We ran N12 on Cs2PoI6 (space group Fm-3m) (remark: without LO-TO splitting) and found that its top optical phonon is 134 cm⁻¹.